Relaxed structures from a DFT study of Sb on Al's site at the intrinsic stacking fault on (111) in AlN (F-43m)

They can include metastable forms, forms that only their symmetry keeps from distorting, and reference structures, such as a clean host or a free molecule. Many lattices were held, and may come from another functional. Learned potentials proposed many of the starting structures, and made any amorphous part.

A periodic cell with the fault and a point defect at one site (131 Al, 132 N and 1 Sb atoms), relaxed in r2SCAN:
264
Lattice="9.2651 -5.3492 0 0 10.6984 0 0 0 27.6933" pbc="T T T"
Al 4.636 -2.671 0.019
Al 7.725 -2.673 0.019
Al 0.003 0.001 0.018
Al 3.092 0.003 0.02
Al 6.182 0.002 0.02
Al 1.549 2.676 0.02
Al 4.637 2.677 0.022
Al 7.725 2.676 0.019
Al 0.005 5.351 0.019
Al 3.093 5.352 0.02
Al 6.18 5.352 0.019
Al 1.548 8.026 0.019
N 4.632 -2.674 1.909
N 7.721 -2.675 1.909
N 3.088 0 1.91
N 6.177 0 1.91
N 1.545 2.673 1.91
N 4.633 2.674 1.912
N 7.721 2.673 1.909
N 0.001 5.348 1.91
N 3.089 5.349 1.91
N 6.176 5.349 1.909
N 1.544 8.023 1.909
N -0.001 10.697 1.908
Al 4.632 -0.891 2.534
Al 7.721 -0.893 2.535
Al -0.001 1.782 2.534
Al 3.088 1.782 2.536
Al 6.177 1.782 2.537
Al 1.544 4.456 2.535
Al 4.633 4.457 2.537
Al 7.72 4.456 2.534
Al 0 7.13 2.535
Al 3.088 7.132 2.535
Al 6.176 7.132 2.535
Al 1.543 9.806 2.533
N 9.26 -3.57 4.424
N 4.626 -0.893 4.424
N 7.716 -0.895 4.426
N 3.084 1.78 4.426
N 6.173 1.78 4.428
N 9.261 1.777 4.425
N 1.541 4.452 4.425
N 4.629 4.454 4.428
N 7.716 4.453 4.425
N 3.084 7.128 4.426
N 6.171 7.13 4.425
N 1.539 9.803 4.423
Al 6.169 -1.785 5.049
Al 1.539 0.887 5.048
Al 9.26 3.561 5.048
Al 1.54 6.233 5.05
Al 7.714 6.237 5.048
Al 3.083 8.912 5.05
Al 9.26 -1.788 5.05
Al 4.628 0.889 5.052
Al 7.717 0.887 5.053
Al 3.085 3.562 5.052
Al 6.172 3.562 5.055
Al 4.628 6.237 5.054
N 6.162 -1.785 6.937
N 9.256 -1.791 6.94
N 1.535 0.885 6.937
N 4.625 0.887 6.942
N 7.713 0.885 6.945
N 3.082 3.559 6.942
N 6.169 3.56 6.947
N 9.257 3.557 6.936
N 1.536 6.226 6.938
N 4.624 6.234 6.945
N 7.71 6.236 6.937
N 3.078 8.909 6.939
Al 7.704 -2.677 7.557
Al 3.08 -0.005 7.562
Al 6.167 -0.005 7.568
Al 9.256 -0.009 7.569
Al 1.537 2.668 7.562
Al 4.624 2.668 7.571
Al 7.715 2.669 7.569
Al 3.081 5.341 7.57
Al 6.17 5.344 7.57
Al 9.254 5.341 7.557
Al 1.535 8.008 7.557
Al 4.621 8.018 7.568
N 7.69 -2.673 9.438
N 9.253 5.341 9.444
N 1.533 7.995 9.439
N 3.078 -0.008 9.451
N 6.163 -0.004 9.461
N 9.251 -0.013 9.461
N 1.534 2.666 9.452
N 4.62 2.665 9.466
N 7.715 2.67 9.46
N 3.079 5.336 9.463
N 6.17 5.342 9.462
N 4.616 8.014 9.459
Al 9.233 -3.563 10.044
Al 1.532 9.776 10.045
Al 4.619 -0.903 10.079
Al 7.704 -0.9 10.088
Al 3.072 1.771 10.084
Al 6.173 1.78 10.082
Al 9.255 1.771 10.089
Al 1.53 4.448 10.082
Al 4.628 4.451 10.086
Al 7.715 4.452 10.092
Al 3.075 7.119 10.088
Al 6.162 7.126 10.089
N 9.206 -3.542 11.905
N 1.536 9.744 11.907
N 4.622 -0.906 11.972
N 7.703 -0.897 11.985
N 3.056 1.758 12.001
N 6.176 1.784 11.972
N 9.254 1.768 11.981
N 1.531 4.45 11.978
N 4.629 4.449 11.98
N 7.714 4.451 11.989
N 3.076 7.117 11.985
N 6.158 7.124 11.981
Al 1.439 0.832 12.489
Al 6.165 -1.796 12.611
Al 9.25 -1.796 12.593
Al 4.641 0.875 12.567
Al 7.714 0.881 12.613
Al 3.078 3.566 12.576
Al 6.171 3.56 12.614
Al 9.257 3.558 12.618
Al 1.531 6.232 12.612
Al 4.62 6.235 12.614
Al 7.711 6.234 12.618
Al 3.072 8.908 12.592
N 1.088 0.639 14.231
N 4.776 0.845 14.446
N 3.069 -1.769 14.492
N 6.17 -1.796 14.503
N 7.735 0.856 14.503
N 0.001 3.541 14.494
N 9.207 3.476 14.506
N 6.161 3.555 14.508
N 3.109 3.665 14.465
N 1.537 6.234 14.503
N 7.607 6.231 14.506
N 4.602 6.257 14.503
Al 9.168 -3.608 15.086
Al 4.64 -0.917 15.125
Al 7.718 -0.914 15.118
Al 9.256 1.742 15.131
Al 6.238 1.784 15.134
Al 1.524 4.469 15.129
Al 4.658 4.494 15.136
Al 7.711 4.451 15.11
Al 3.068 7.141 15.118
Al 6.131 7.137 15.132
Al 1.464 9.757 15.086
Sb 2.976 1.682 15.195
N 6.181 -3.55 17.02
N 1.55 -0.865 16.995
N 4.646 -0.866 17.017
N 7.74 -0.895 17.009
N 0.024 1.777 16.994
N 6.207 1.784 17.022
N 1.57 4.459 17.019
N 4.648 4.484 17.023
N 7.728 4.462 17.004
N 0.016 7.13 17.019
N 3.095 7.153 17.009
N 3.18 1.843 17.336
Al 7.73 -4.455 17.623
Al 3.093 -1.76 17.625
Al 6.193 -1.774 17.636
Al 7.748 0.886 17.64
Al 0.021 3.56 17.626
Al 6.189 3.574 17.634
Al 1.56 6.252 17.637
Al 4.641 6.268 17.64
Al 0.007 8.924 17.623
Al 1.554 0.899 17.695
Al 4.71 0.889 17.734
Al 3.122 3.639 17.735
N 7.732 -4.453 19.521
N 3.1 -1.764 19.523
N 6.197 -1.774 19.531
N 7.743 0.892 19.533
N 0.021 3.568 19.524
N 6.185 3.572 19.529
N 1.561 6.256 19.532
N 4.643 6.261 19.534
N 0.009 8.925 19.521
N 1.548 0.895 19.575
N 4.678 0.884 19.607
N 3.103 3.613 19.609
Al 4.646 -2.655 20.156
Al 7.739 -2.672 20.153
Al 0.002 0.002 20.17
Al 3.106 0.009 20.183
Al 6.215 -0.005 20.194
Al 1.56 2.688 20.183
Al 4.648 2.685 20.186
Al 7.733 2.679 20.154
Al 0.023 5.353 20.157
Al 3.103 5.387 20.195
Al 6.185 5.359 20.153
Al 1.555 8.04 20.153
N 4.644 -2.66 22.05
N 7.736 -2.67 22.047
N 7.732 2.679 22.047
N 6.186 5.357 22.047
N 1.555 8.036 22.047
N 0.004 0.003 22.059
N 3.1 0.007 22.07
N 6.202 0.001 22.076
N 1.555 2.683 22.071
N 4.647 2.684 22.074
N 0.018 5.353 22.05
N 3.102 5.372 22.077
Al 6.188 -3.557 22.674
Al 1.552 -0.883 22.684
Al 4.648 -0.882 22.688
Al 7.743 -0.891 22.687
Al 0.01 1.787 22.684
Al 3.101 1.791 22.692
Al 6.192 1.788 22.688
Al 1.56 4.468 22.689
Al 4.644 4.469 22.688
Al 7.726 4.461 22.68
Al 0.013 7.139 22.674
Al 3.1 7.153 22.687
N 6.185 -3.56 24.566
N 1.551 -0.886 24.574
N 4.643 -0.886 24.577
N 7.735 -0.89 24.575
N 0.007 1.786 24.574
N 3.097 1.789 24.58
N 6.188 1.788 24.577
N 1.554 4.464 24.577
N 4.642 4.465 24.577
N 7.726 4.461 24.57
N 0.009 7.137 24.567
N 3.097 7.144 24.576
Al 7.727 -4.454 25.195
Al 3.096 -1.774 25.201
Al 6.187 -1.779 25.197
Al 1.551 0.896 25.199
Al 4.642 0.897 25.201
Al 7.732 0.895 25.197
Al 0.011 3.569 25.201
Al 3.098 3.572 25.201
Al 6.184 3.571 25.2
Al 1.553 6.248 25.197
Al 4.64 6.249 25.197
Al 0.006 8.919 25.195
N 7.724 -4.456 27.086
N 3.092 -1.779 27.089
N 6.182 -1.781 27.087
N 1.548 0.894 27.088
N 4.638 0.894 27.09
N 7.727 0.893 27.087
N 0.006 3.567 27.09
N 3.094 3.569 27.091
N 6.181 3.568 27.089
N 1.549 6.244 27.087
N 4.637 6.245 27.087
N 0.004 8.917 27.086

A periodic cell with the fault and a point defect at one site (131 Al, 132 N and 1 Sb atoms), relaxed in r2SCAN:
264
Lattice="9.2651 -5.3492 0 0 10.6984 0 0 0 27.6933" pbc="T T T"
Al 7.716 -2.675 0.021
Al 3.083 0 0.023
Al 6.172 -0.001 0.02
Al 9.26 0.001 0.021
Al 1.539 2.675 0.023
Al 4.626 2.674 0.021
Al 7.715 2.674 0.021
Al 6.171 5.349 0.021
Al 9.259 5.349 0.021
Al 3.083 5.351 0.02
Al 1.539 8.025 0.021
Al 4.628 8.025 0.021
N 9.263 -5.348 1.912
N 4.631 -2.674 1.911
N 7.72 -2.674 1.911
N 3.087 0.001 1.913
N 6.175 0 1.911
N 9.263 0.002 1.911
N 1.542 2.676 1.913
N 4.63 2.675 1.911
N 7.719 2.676 1.911
N 3.086 5.351 1.911
N 6.175 5.35 1.911
N 1.542 8.026 1.911
Al 6.176 -3.565 2.537
Al 9.264 -3.565 2.538
Al 1.543 -0.89 2.538
Al 4.632 -0.891 2.537
Al 7.72 -0.891 2.536
Al 3.087 1.784 2.538
Al 6.175 1.784 2.535
Al 9.264 1.785 2.537
Al 1.543 4.46 2.537
Al 4.631 4.459 2.535
Al 7.72 4.459 2.537
Al 3.087 7.134 2.536
N 6.18 -3.565 4.427
N 1.547 -0.889 4.429
N 4.635 -0.891 4.428
N 7.723 -0.89 4.427
N 0.003 1.786 4.429
N 3.09 1.785 4.428
N 6.177 1.785 4.425
N 1.545 4.461 4.428
N 4.634 4.458 4.425
N 7.724 4.46 4.429
N 0.002 7.136 4.427
N 3.09 7.134 4.427
Al 7.722 0.895 5.049
Al 6.179 3.568 5.05
Al 4.635 6.241 5.049
Al 7.725 -4.455 5.055
Al 3.091 -1.781 5.054
Al 6.18 -1.782 5.053
Al 1.547 0.894 5.054
Al 4.635 0.893 5.051
Al 0.002 3.569 5.054
Al 3.09 3.568 5.051
Al 1.546 6.244 5.053
Al 0.004 8.919 5.054
N 7.731 -4.453 6.945
N 3.096 -1.781 6.945
N 6.184 -1.783 6.943
N 1.551 0.895 6.945
N 4.638 0.893 6.941
N 7.723 0.898 6.937
N 0.006 3.571 6.946
N 3.093 3.569 6.941
N 6.183 3.569 6.939
N 1.549 6.246 6.944
N 4.64 6.238 6.937
N 0.01 8.921 6.945
Al 4.641 -2.68 7.563
Al 7.729 -2.671 7.574
Al 0.009 0.005 7.574
Al 3.095 0.003 7.568
Al 6.184 0.002 7.563
Al 1.551 2.677 7.568
Al 4.639 2.677 7.561
Al 7.73 2.681 7.563
Al 0 5.358 7.563
Al 3.094 5.353 7.563
Al 6.187 5.353 7.563
Al 1.552 8.028 7.574
N 9.26 0.015 9.449
N 4.645 2.68 9.449
N 7.739 2.687 9.449
N 4.645 8.008 9.448
N 7.735 -2.669 9.469
N 0.016 0.007 9.469
N 3.099 0.005 9.46
N 6.185 0.002 9.451
N 1.556 2.678 9.461
N 3.096 5.351 9.452
N 6.197 5.355 9.45
N 1.558 8.03 9.469
Al 6.191 -3.567 10.09
Al 1.559 -0.886 10.096
Al 4.643 -0.91 10.058
Al 7.727 -0.883 10.092
Al 0.014 1.79 10.096
Al 3.105 1.79 10.08
Al 6.198 1.793 10.062
Al 1.536 4.472 10.059
Al 4.653 4.468 10.063
Al 7.736 4.464 10.088
Al 0.009 7.142 10.091
Al 3.101 7.13 10.092
N 4.642 -0.937 11.927
N 6.213 1.798 11.94
N 1.513 4.484 11.93
N 4.664 4.476 11.943
N 6.199 -3.57 11.983
N 1.564 -0.877 11.997
N 7.726 -0.883 11.989
N 0.025 1.789 11.997
N 3.127 1.802 11.992
N 7.739 4.466 11.983
N 0.011 7.15 11.983
N 3.101 7.127 11.989
Al 4.699 0.845 12.514
Al 3.083 3.64 12.518
Al 7.741 -4.456 12.618
Al 3.106 -1.787 12.609
Al 6.19 -1.788 12.615
Al 1.579 0.909 12.602
Al 7.735 0.902 12.616
Al 0.008 3.578 12.61
Al 6.188 3.569 12.589
Al 4.651 6.243 12.616
Al 1.549 6.251 12.615
Al 0.014 8.928 12.617
N 4.897 0.653 14.318
N 3.015 3.897 14.327
N 7.757 -4.469 14.507
N 3.104 -1.783 14.504
N 6.235 -1.846 14.503
N 1.579 0.91 14.516
N 7.766 0.902 14.506
N 0.01 3.575 14.504
N 6.176 3.563 14.482
N 1.523 6.317 14.503
N 4.665 6.268 14.506
N 0.011 8.949 14.507
Al 4.695 -0.984 15.11
Al 1.565 -0.899 15.141
Al 7.728 -0.887 15.116
Al 0.005 1.801 15.141
Al 6.201 1.763 15.107
Al 4.63 4.484 15.109
Al 7.72 4.455 15.12
Al 1.496 4.553 15.113
Al 3.098 7.133 15.117
Al 6.213 7.107 15.13
Al 0 7.172 15.13
Sb 3.322 1.912 15.203
N 9.249 -3.579 17.027
N 4.629 -0.895 17.007
N 7.718 -0.899 17.008
N 6.152 1.76 17.013
N 9.251 1.783 17.019
N 4.6 4.448 17.014
N 7.698 4.444 17.01
N 1.539 4.458 17.009
N 3.081 7.134 17.009
N 6.17 7.12 17.019
N 1.526 9.801 17.026
N 3.013 1.744 17.336
Al 6.177 -1.793 17.632
Al 9.259 -1.789 17.634
Al 7.711 0.881 17.631
Al 6.149 3.55 17.625
Al 9.242 3.557 17.639
Al 1.536 6.247 17.633
Al 4.618 6.237 17.631
Al 7.701 6.225 17.64
Al 3.081 8.914 17.634
Al 1.469 0.85 17.736
Al 4.636 0.861 17.718
Al 3.062 3.588 17.72
N 6.171 -1.79 19.528
N 9.259 -1.792 19.529
N 7.711 0.88 19.529
N 6.154 3.555 19.525
N 9.242 3.558 19.534
N 1.534 6.242 19.528
N 4.616 6.24 19.529
N 7.701 6.227 19.534
N 3.076 8.917 19.529
N 1.494 0.864 19.613
N 4.636 0.873 19.592
N 3.072 3.582 19.593
Al 7.713 -2.685 20.156
Al 3.069 -0.008 20.187
Al 6.18 -0.016 20.182
Al 9.258 -0.006 20.155
Al 1.526 2.664 20.187
Al 4.619 2.669 20.185
Al 7.7 2.663 20.156
Al 6.154 5.339 20.156
Al 9.224 5.328 20.198
Al 3.075 5.364 20.183
Al 1.529 8.025 20.157
Al 4.622 8.023 20.155
N 9.257 -0.004 22.049
N 4.622 8.023 22.049
N 7.712 -2.682 22.05
N 3.076 -0.006 22.075
N 6.174 -0.01 22.068
N 1.53 2.671 22.075
N 4.621 2.671 22.072
N 7.704 2.667 22.05
N 6.159 5.343 22.051
N 9.239 5.337 22.08
N 3.076 5.357 22.069
N 1.531 8.024 22.05
Al 9.251 -3.574 22.69
Al 4.625 -0.896 22.687
Al 7.718 -0.9 22.684
Al 3.076 1.779 22.694
Al 6.166 1.775 22.687
Al 9.253 1.78 22.676
Al 7.697 4.447 22.689
Al 1.534 4.457 22.688
Al 4.618 4.456 22.688
Al 3.077 7.138 22.685
Al 6.165 7.128 22.676
Al 1.528 9.803 22.69
N 9.255 -3.569 24.579
N 4.626 -0.894 24.577
N 7.717 -0.896 24.574
N 3.079 1.781 24.582
N 6.169 1.78 24.577
N 9.256 1.782 24.568
N 1.536 4.458 24.577
N 4.623 4.457 24.577
N 7.706 4.453 24.577
N 3.08 7.136 24.574
N 6.168 7.13 24.568
N 1.534 9.804 24.579
Al 6.171 -1.786 25.197
Al 9.259 -1.785 25.202
Al 1.535 0.889 25.203
Al 4.625 0.889 25.201
Al 7.714 0.889 25.197
Al 3.079 3.566 25.202
Al 6.165 3.563 25.202
Al 9.254 3.564 25.199
Al 1.536 6.242 25.198
Al 4.624 6.241 25.198
Al 7.711 6.237 25.199
Al 3.081 8.916 25.201
N 6.172 -1.784 27.088
N 9.26 -1.783 27.091
N 1.538 0.891 27.092
N 4.627 0.891 27.091
N 7.716 0.891 27.088
N 3.082 3.567 27.091
N 6.169 3.565 27.091
N 9.258 3.566 27.089
N 1.538 6.242 27.088
N 4.627 6.242 27.088
N 7.714 6.24 27.089
N 3.083 8.916 27.091

A periodic cell with the fault and a point defect at one site (131 Al, 132 N and 1 Sb atoms), relaxed in r2SCAN:
264
Lattice="9.2651 -5.3492 0 0 10.6984 0 0 0 27.6933" pbc="T T T"
Al 4.638 -2.676 0.019
Al 7.727 -2.678 0.018
Al 3.093 -0.003 0.02
Al 6.183 -0.003 0.019
Al 1.551 2.671 0.02
Al 4.638 2.672 0.021
Al 7.725 2.671 0.019
Al 0.006 5.346 0.018
Al 3.094 5.348 0.018
Al 6.181 5.347 0.018
Al 1.549 8.021 0.018
Al 0.004 10.695 0.018
N 4.635 -2.675 1.909
N 7.723 -2.676 1.909
N 0.002 -0.002 1.908
N 3.09 -0.001 1.911
N 6.179 -0.001 1.91
N 1.547 2.673 1.909
N 4.634 2.674 1.911
N 7.722 2.673 1.909
N 0.002 5.348 1.909
N 3.091 5.349 1.909
N 6.179 5.349 1.909
N 1.545 8.022 1.909
Al 6.178 -3.566 2.534
Al 1.545 -0.893 2.535
Al 4.634 -0.892 2.535
Al 7.723 -0.892 2.535
Al 0.002 1.782 2.533
Al 3.09 1.782 2.535
Al 6.178 1.782 2.536
Al 1.546 4.456 2.533
Al 4.634 4.458 2.535
Al 7.722 4.456 2.534
Al 0.001 7.131 2.534
Al 3.09 7.132 2.534
N 6.175 -3.564 4.425
N 4.63 -0.89 4.426
N 7.718 -0.89 4.426
N 0 1.784 4.422
N 3.087 1.784 4.426
N 6.174 1.785 4.426
N 9.262 1.783 4.425
N 1.543 4.457 4.422
N 4.631 4.46 4.426
N 7.719 4.458 4.425
N 3.086 7.133 4.425
N 1.541 9.806 4.426
Al 7.72 -4.455 5.047
Al 9.263 -1.782 5.048
Al 1.542 0.892 5.049
Al 3.087 3.567 5.049
Al 1.542 6.24 5.047
Al 3.086 -1.782 5.052
Al 6.173 -1.781 5.052
Al 4.63 0.893 5.052
Al 7.717 0.893 5.052
Al 6.175 3.568 5.052
Al 9.261 3.566 5.051
Al 4.631 6.244 5.051
N 7.719 -4.451 6.935
N 6.167 -1.777 6.943
N 9.259 -1.78 6.937
N 1.539 0.893 6.938
N 4.627 0.894 6.942
N 7.711 0.896 6.943
N 3.084 3.569 6.939
N 6.171 3.571 6.944
N 9.258 3.566 6.941
N 1.537 6.239 6.935
N 4.628 6.246 6.942
N 3.081 8.917 6.943
Al 4.625 -2.67 7.572
Al 7.712 -2.668 7.561
Al 3.083 0.003 7.566
Al 6.168 0.004 7.572
Al 9.255 0.003 7.561
Al 1.539 2.677 7.559
Al 4.626 2.677 7.566
Al 7.713 2.678 7.572
Al 3.083 5.353 7.561
Al 6.177 5.357 7.561
Al 9.259 5.351 7.561
Al 1.537 8.019 7.561
N 9.258 -5.346 9.449
N 7.704 -2.662 9.448
N 9.245 0.006 9.448
N 1.532 2.681 9.447
N 6.183 5.365 9.447
N 1.533 8.009 9.446
N 4.619 -2.668 9.467
N 3.078 0.006 9.458
N 6.161 0.008 9.467
N 4.622 2.68 9.459
N 7.708 2.681 9.467
N 3.082 5.353 9.45
Al 6.169 -3.555 10.089
Al 9.245 -3.556 10.061
Al 4.618 -0.885 10.094
Al 7.707 -0.884 10.086
Al 3.072 1.791 10.078
Al 6.163 1.791 10.094
Al 9.251 1.783 10.089
Al 1.525 4.469 10.062
Al 4.642 4.474 10.058
Al 7.716 4.467 10.09
Al 3.077 7.131 10.09
Al 1.534 9.79 10.057
N 9.23 -3.55 11.939
N 1.514 4.478 11.941
N 4.664 4.486 11.928
N 1.535 9.763 11.926
N 6.167 -3.547 11.982
N 4.613 -0.876 11.995
N 7.703 -0.882 11.981
N 3.05 1.804 11.989
N 6.153 1.791 11.995
N 9.243 1.78 11.982
N 7.717 4.468 11.987
N 3.077 7.129 11.987
Al 1.479 0.846 12.513
Al 3.094 3.642 12.515
Al 7.708 -4.446 12.614
Al 6.163 -1.769 12.616
Al 9.255 -1.778 12.587
Al 4.598 0.91 12.6
Al 7.701 0.895 12.616
Al 6.169 3.58 12.608
Al 9.252 3.562 12.613
Al 1.527 6.245 12.614
Al 4.629 6.253 12.613
Al 3.072 8.914 12.607
N 1.282 0.655 14.318
N 3.162 3.9 14.324
N 6.166 -1.748 14.505
N 4.597 0.912 14.514
N 7.685 0.882 14.505
N 9.207 3.505 14.501
N 0.002 3.564 14.48
N 6.167 3.577 14.502
N 1.512 6.27 14.504
N 4.655 6.319 14.501
N 7.677 6.253 14.505
N 3.074 8.918 14.502
Al 9.241 -3.585 15.106
Al 6.178 -3.524 15.129
Al 4.612 -0.897 15.139
Al 7.722 -0.893 15.118
Al 6.171 1.802 15.139
Al 9.229 1.76 15.129
Al 1.547 4.486 15.107
Al 7.714 4.464 15.115
Al 4.681 4.555 15.111
Al 3.079 7.135 15.115
Al 1.483 9.716 15.109
Sb 2.855 1.916 15.202
N 6.191 -3.566 17.017
N 4.651 -0.897 17.025
N 7.744 -0.905 17.009
N 0.024 1.76 17.011
N 6.192 1.771 17.025
N 1.577 4.448 17.012
N 4.638 4.458 17.007
N 7.724 4.451 17.007
N 0.007 7.121 17.017
N 3.096 7.134 17.007
N 1.547 9.804 17.005
N 3.163 1.744 17.334
Al 3.096 -1.784 17.632
Al 6.2 -1.792 17.637
Al 7.741 0.876 17.638
Al 0.028 3.55 17.624
Al 6.182 3.56 17.632
Al 1.559 6.237 17.63
Al 4.641 6.248 17.631
Al 7.731 6.231 17.63
Al 0 8.906 17.63
Al 4.707 0.85 17.734
Al 1.54 0.861 17.717
Al 3.115 3.588 17.718
N 3.1 -1.783 19.527
N 6.2 -1.792 19.532
N 7.741 0.877 19.532
N 0.023 3.554 19.523
N 6.183 3.557 19.527
N 1.561 6.239 19.527
N 4.643 6.241 19.526
N 7.731 6.228 19.527
N 0.005 8.907 19.526
N 1.541 0.872 19.591
N 4.683 0.863 19.611
N 3.104 3.581 19.592
Al 4.647 -2.674 20.155
Al 7.742 -2.688 20.154
Al 3.108 -0.009 20.185
Al 6.217 -0.023 20.196
Al 1.557 2.668 20.184
Al 4.65 2.663 20.185
Al 7.729 2.663 20.155
Al 0.022 5.338 20.154
Al 6.183 5.342 20.154
Al 9.261 5.332 20.181
Al 3.102 5.363 20.182
Al 1.554 8.022 20.154
N 4.645 -2.676 22.048
N 7.737 -2.684 22.049
N 7.729 2.666 22.048
N 0.017 5.341 22.049
N 6.184 5.343 22.048
N 1.554 8.021 22.048
N 3.1 -0.008 22.073
N 6.203 -0.014 22.078
N 1.555 2.669 22.07
N 4.646 2.669 22.073
N 3.1 5.355 22.068
N 0.002 10.686 22.067
Al 6.189 -3.571 22.674
Al 4.648 -0.897 22.688
Al 7.744 -0.904 22.687
Al 0.011 1.773 22.686
Al 3.1 1.777 22.692
Al 6.19 1.773 22.688
Al 7.723 4.447 22.683
Al 1.559 4.454 22.686
Al 4.642 4.455 22.686
Al 0.011 7.126 22.674
Al 3.099 7.136 22.683
Al 1.552 9.8 22.686
N 6.186 -3.57 24.566
N 4.643 -0.897 24.577
N 7.735 -0.899 24.576
N 0.008 1.777 24.575
N 3.097 1.779 24.58
N 6.187 1.778 24.577
N 1.554 4.455 24.575
N 4.641 4.456 24.575
N 7.725 4.451 24.572
N 0.008 7.127 24.566
N 3.097 7.133 24.573
N 1.551 9.801 24.575
Al 3.096 -1.785 25.2
Al 6.187 -1.788 25.197
Al 1.552 0.886 25.2
Al 4.641 0.887 25.201
Al 7.731 0.886 25.197
Al 0.012 3.56 25.2
Al 3.097 3.563 25.2
Al 6.183 3.561 25.2
Al 1.553 6.239 25.196
Al 4.641 6.239 25.196
Al 7.727 6.235 25.196
Al 0.006 8.91 25.196
N 7.726 -4.461 27.086
N 3.094 -1.785 27.089
N 6.183 -1.786 27.087
N 1.55 0.888 27.089
N 4.638 0.888 27.09
N 7.728 0.888 27.087
N 0.007 3.562 27.089
N 3.095 3.564 27.089
N 6.181 3.563 27.089
N 1.55 6.239 27.086
N 4.638 6.239 27.086
N 0.004 8.911 27.086
